First-principles data

DFT (r2SCAN) gives a carbon-on-oxygen substitution next to an oxygen vacancy (C$_{\mathrm{O}}$–V$_{\mathrm{O}}$) in magnesia (MgO) (in the lowest-energy configuration along its migration path) (remark: not checked against measurements) a relaxation volume (charge 0) of 9.7 Å³.

r2SCAN molecular dynamics predicts that the recoil ejection of Al from the surface of bare α-Al2O3(1-102) (PKA: Al with 5 Al–O bonds to the surface, depth from topmost atom: 0.41 Å, E$_{PKA}$ = 19.8 eV, direction: outward normal, cell: 1.22 nm², temperature: 0 K, one trajectory) has a gain in potential energy (at 4.59 fs) of 1.70 eV, a gain in potential energy (at 9.53 fs) of 4.86 eV, a gain in potential energy (at 14.11 fs) of 7.21 eV, a gain in potential energy (at 20.33 fs) of 9.54 eV, a gain in potential energy (at 27.47 fs) of 10.78 eV and a gain in potential energy (at 33.87 fs) of 11.72 eV.

ωB97M-V/SMD//B3LYP-D4 with no outer waters and a literature proton hydration energy gives the ionization of [Al(C$_4$H$_5$O$_6$)(H$_2$O)$_4$]²⁺ in water to H⁺ and the conjugate base [Al(C$_4$H$_4$O$_6$)(H$_2$O)$_4$]⁺ (ligand, in any protonation state: L-tartrate) (remark: this method missed its lab check; the method's mean absolute error on like measurements is 4.1 log units) a pKa at 25 °C of -5.8 and a standard Gibbs energy of reaction at 25 °C of -33.3 kJ/mol.

r2SCAN ΔSCF predicts that an In atom (with a share of the trapped electrons; neighbours O at 2.04, 2.08, 2.20 and 2.22 Å; nearest metal Zn at 2.64 Å; 2.11 Å from the defect) at an O vacancy (charge 0; the missing O was bonded to 3 In and 1 Zn; nearest metals Zn at 1.7 Å, In at 2.1 Å, In at 2.1 Å, In at 2.6 Å and In at 3.5 Å) in amorphous phase of In-Ga-Zn-O with 2:1:1 cation stoichiometry (remark: not checked against measurements; a learned potential made the glass) has a core-level In 3d binding-energy shift (relative to its element's mean in the defect-free film) of -0.18 eV.

HSE06-D3(BJ)//r2SCAN+rVV10 predicts that the reaction Zr(TMEDA)* + 4 F* → ZrF4(TMEDA)(g) (TMEDA = tetramethylethylenediamine) at the added Zr atom (originally bonded to 6 F) on (100) surface of β-ZrF$_4$ with one ZrF$_4$ unit added (surface unit cell of 1.54 nm²) (remark: not checked against measurements) has a desorption energy of the etch product of 2.44 eV.

optB88-vdW//rev-vdW-DF2 gives the reaction CH3NH2* → CH2NH2* + H* on Si-terminated hexagonal MoSi2(10-11) (remark: the same calculation in rev-vdW-DF2 missed its lab check) an activation barrier from the adsorbed reactant of 1.58 eV and an energy of the transition state relative to the gas-phase reactant of 0.31 eV.

ωB97M-V/SMD//B3LYP-D4 predicts that the aqueous cleavage of the Ge-F bond of [GeF5-F]²⁻ by acid hydrolysis with H3O⁺ (3 further explicit waters, etchant at 1 mol/L, an alternative to the lowest path found, dissociative path) (remark: this method missed its lab check; the vibrations don't confirm a saddle) has a Gibbs energy barrier at 25 °C (largest rise from the reactants or any minimum reached first) of 76.9 kJ/mol.

PBE0-D3(BJ)//ωB97X-D3(BJ) gives the reaction Sn(SiH$_3$)$_2$(g) + e⁻ → Sn(SiH$_3$)⁺(g) + SiH$_3$⁻(g) + e⁻ (remark: not checked against measurements) a thermochemical threshold energy at 0 K of 8.05 eV.

B2GP-PLYP-D3(BJ)//ωB97X-D3(BJ) predicts that the reaction B(CF$_3$)(g) → B(g) + CF$_3$(g) (remark: not checked against measurements) has a bond dissociation energy at 0 K of 3.22 eV.

rev-vdW-DF2//r2SCAN+rVV10 gives the reaction RuO4 → RuO3* + O* at a full inhibitor layer of 3-hexyne (bound by hexyne → C6H9* + ½ H2; 3.2 per nm²), less one molecule per cell, on clean Ru(0001) (1.57 nm² surface unit cell) (remark: not checked against measurements; other bonds change too) a reaction energy (from the separated reactants to the adsorbed products) of -4.42 eV.

ωB97M-V//ωB97X-D3(BJ) gives H atom loss from gaseous CH$_2$Br to form CHBr (remark: not checked against measurements; a ground state's spin is unsure) a bond dissociation energy at 0 K of 4.34 eV.

DFT (PBEsol) gives O at the coincidence interface of Ru(0001) with β-Si3N4(0001) (one solute atom per 1.58 nm², matched at 25:3 surface cells, rotated by 30°, Si3N4 strained by 2.6% and 2.6%) (remark: the same calculation in r2SCAN missed its lab check; an idealized interface, with no sites tried inside the Si3N4) a Rice-Wang change in the work of separation per solute atom (negative if embrittling) (solute on the Ru fracture surface) of -1.27 eV.